{"formula": "B6PBi3Sb2", "sg": "P3m1, no. 156", "case": "+1.6% uniaxial strain along [1-100]", "xc": "HSEsol", "calculated smallest valence-to-conduction band gap at the same k-point [eV]": 0.289}
{"formula": "NaGe6", "sg": "Cmcm", "xc": "r2SCAN", "a [Å]": 4.065, "cell parameter along the b axis [Å]": 11.78, "c-axis lattice parameter [Å]": 13.02, "calculated density [g/cm^3]": 4.888, "mean nearest-neighbor separation [Å]": 2.601}
{"formula": "Nb3Si5C8", "sg": "P3m1, no. 156", "case": "at 8 GPa", "xc": "PBEsol", "calculated energy band gap [eV]": 0.00}
{"formula": "InGaPAs", "sg": "Pmm2, no. 25", "case": "+0.8% biaxial strain in the (001) plane", "xc": "HSE06", "maximum first-shell bond length around indium [Å]": 2.611, "relative change in the (001) interplanar spacing [%]": -0.733}
{"formula": "Ag2Pd2SbAs", "sg": "P4mm, no. 99", "xc": "SevenNet-l3i5 (machine-learned potential)", "formation energy [eV/atom]": -0.15}
{"formula": "Cd3S2Se", "sg": "P-4m2, no. 115", "xc": "PBEsol0", "calculated energy band gap [eV]": 2.32}
{"formula": "BaAu2AlSn", "sg": "P4/nmm, no. 129", "case": "at 1 GPa", "xc": "TM", "volume [Å³/atom]": 23.4}
{"formula": "Zr3Ni4Si3Ge", "sg": "Imm2, no. 44", "case": "-3% biaxial strain in the (001) plane, other dimensions held", "xc": "optB86b-vdW", "N(E) within ~0.4 eV of EF [states/eV per atom]": 0.384}
{"formula": "NbPd", "sg": "P4/mmm, no. 123", "xc": "r2SCAN", "a [Å]": 2.797, "c-axis lattice parameter [Å]": 4.113, "calculated density [g/cm^3]": 10.29, "mean nearest-neighbor separation [Å]": 2.797}
{"formula": "In3Al2NSb4", "sg": "C2, no. 5", "xc": "r2SCAN", "E_onset (α = 10 μm⁻¹) [eV]": 1.360, "reflectance (589 nm) [%]": 38.36, "real part of the complex refractive index at 589 nm": 3.865, "imaginary part of the refractive index at 589 nm": 1.189, "real part of the complex refractive index at 193 nm": 1.019, "imaginary part of the refractive index at 193 nm": 2.300}
{"formula": "Cs2RuCl2Br4", "sg": "I4/mmm, no. 139", "xc": "r2SCAN", "volume [Å³/atom]": 33.7}
{"formula": "Mn2CoInN", "sg": "P4/mmm, no. 123", "case": "+2% biaxial strain in the (001) plane, other dimensions held", "xc": "PET-OMat-S (machine-learned potential)", "strain energy [meV/atom]": 4.665, "mean biaxial stress (tension positive) [GPa]": 2.780}